[HSE06 on r2SCAN+rVV10 geometries] antipolar orthorhombic (Pbca) HfO2 with Ce on 12.5% of the cation sites, stress-free, one quasi-random Hf28Ce4O64 cell (remark: not checked against measurements): HOMO energy relative to the polar Pca2_1 phase, anion-aligned = -0.11 eV, ΔE_CBM vs polar Pca21 phase (anion alignment) = 0.01 eV
[binary-encounter-Bethe (BEB) theory on Hartree-Fock orbitals with an ωB97M-V threshold] gaseous Al(C5Me5), name: (pentamethylcyclopentadienyl)aluminium (remark: not checked against measurements): total electron-impact ionization cross section at 8 eV = 0.277 Å², total electron-impact ionization cross section at 10 eV = 1.89 Å², total electron-impact ionization cross section at 12 eV = 3.50 Å², total electron-impact ionization cross section at 15 eV = 5.83 Å², total electron-impact ionization cross section at 20 eV = 11.5 Å², total electron-impact ionization cross section at 30 eV = 19.6 Å²
[rev-vdW-DF2//r2SCAN+rVV10] bare Ru(0001) surface, reaction MoCp2H2 → C10H11Mo* + H* (by C-H scission; MoCp2H2 = bis(cyclopentadienyl)dihydridomolybdenum), supercell area of 1.01 nm² (remark: r2SCAN+rVV10 missed its lab check on barriers; crowded by its periodic images): transition-state energy relative to the separated reactants = -2.95 eV
[r2SCAN on r2SCAN+rVV10 geometries] dried amorphous SiO2, with strained, exposed Si and 1.4 free OH per nm², N atom (bonded to 3 C, and to Si of the surface) of intact adsorbed NEt3, coverage 0.69 per nm² (remark: one small patch, and a learned potential made the glass; the surface is metastable, as it has a lower form): Bader effective charge of nitrogen in the ground state = -1.23 e, final-state Bader charge of N, including the core-hole charge = -1.18 e, ΔN_Bader of the adsorbate (core-hole state minus ground state, overestimates charge transfer) = 0.14
[r2SCAN+rVV10//rev-vdW-DF2] CH3C(CH2)NC(CH3)NCCH2 adsorbed on Ni-terminated δ-Ni2Si(100) (axes b < a < c) (remark: the same calculation in rev-vdW-DF2 missed its lab check): energy of adsorption (negative = exothermic) = -4.04 eV, formation energy E_f with respect to gaseous CH4, NH3 and H2 = 7.71 eV
[PBE0-D3(BJ)/SMD//B3LYP-D4] the aqueous oxidation of the Ga-N bond of GaCl2(H2O)-NH2 (a cluster model of GaN) by H2O2, 3 further explicit waters, etchant at 1 mol/L, multistep oxidation (remark: this method missed its lab check; the change with temperature is unreliable; the metal has fewer neighbors than in many solids, so may react far more easily than its film; the metal may hold too few waters; ωB97M-V's barriers on metals are below measured ones): log10 of the per-bond transition state theory rate in s⁻¹ at 80 °C in 1 M etchant = -12.1
[r²SCAN] InAs (F-43m) with Cd on 6.25% of the In sites (1.1×10²¹ cm⁻³), periodic array of neutral dopants, at the undoped r2SCAN+rVV10 lattice, no spin-orbit coupling (remark: the same calculation in HSE06 missed its lab check): increase in the optical absorption threshold energy = 0.552 eV, m*h,opt = 0.503 m_e, bare plasma energy = 1.75 eV
[LAK ΔSCF on r2SCAN geometries] amorphous mixed oxide of indium, gallium and zinc in the atomic proportions 2:1:1, Zn atom (neighbours O at 1.91, 1.93 and 1.99 Å; H at 1.66 Å; nearest metal Zn at 2.74 Å; 1.66 Å from the defect) at an O vacancy holding one H (charge -1; as H on metal; the missing O was bonded to 2 In and 2 Zn; nearest metals Zn at 1.5 Å, Zn at 2.1 Å, In at 2.5 Å, In at 2.5 Å and In at 2.9 Å) (remark: not checked against measurements; a learned potential made the glass; it may ionize in a larger cell; metals trap two of the electrons, and in HSE06 such forms are almost never as stable as charge +1; includes a lasting rearrangement of the glass; without the cell's charged background, about 0.2 eV higher per unit of positive charge): EB(Zn 2p) − ⟨EB(Zn 2p, defect-free film)⟩ = -0.12 eV
[r²SCAN] amorphous GaZnO_x (Ga/Zn = 2/1), Zn atom (bonded to 5 O; 2.41 Å from the defect) at interstitial H (charge -1; as a hydroxyl; nearest metals Zn at 2.4 Å, Zn at 2.5 Å, Zn at 2.6 Å, Zn at 2.8 Å and Ga at 2.8 Å) (remark: not checked against measurements; a learned potential made the glass; metals trap two of the electrons, and in HSE06 such forms are almost never as stable as charge +1; includes a lasting rearrangement of the glass; without the cell's charged background, about 0.2 eV higher per unit of positive charge; with the core hole its sign may differ): initial-state Zn 1s binding energy relative to the average for zinc in the defect-free film = -0.26 eV, ΔEB(Zn 1s, initial state) with respect to the same site in the defect-free cell = 0.17 eV
[PBEsol on HSE06 geometries] monoclinic InGaZnO4 (P2/m), vacancy–Hf complex (VGa–HfIn), Ga and Zn ordered in rows, charge -1, spin 1/2, on the In site with 6 O at a mean 2.19 Å, about C1 symmetry, nucleus: Zn with 4 O at 1.95 to 2.00 Å, 1.96 Å from the atom with the most spin, the lower in isotropic coupling's size of 2 such (remark: the isotropic part lacks core polarization): ⁶⁷Zn Fermi contact parameter a = -15.3 MHz, Zn-67 anisotropic HFCC A_dip (A∥ = A_iso + 2A_dip) = -2.42 MHz
[r²SCAN] amorphous mixed oxide of indium, gallium and zinc in the atomic proportions 2:2:1, Zn atom (bonded to 4 O; 3.60 Å from the defect) at interstitial H (charge -1; as H on metal; nearest metals In at 1.7 Å, Ga at 2.5 Å, Ga at 2.6 Å, Zn at 3.2 Å and Ga at 3.3 Å) (remark: not checked against measurements; a learned potential made the glass; usually not the lowest form at this charge; includes a lasting rearrangement of the glass; without the cell's charged background, about 0.2 eV higher per unit of positive charge; with the core hole its sign may differ): initial-state Zn 1s binding energy relative to the average for zinc in the defect-free film = 0.38 eV, ΔEB(Zn 1s, initial state) with respect to the same site in the defect-free cell = -0.03 eV
[optB88-vdW//rev-vdW-DF2] layer of adsorbed CH3C(NCH3)2 on the Co/Si-terminated CoSi(100) slab, 1.17 nm² cell, Me-amd: N,N'-dimethylacetamidinate (remark: not checked against measurements; a forced packing, past saturation): average formation energy per adsorbate at a coverage of 4.3 nm⁻², relative to gas-phase CH4, NH3 and H2 = 3.31 eV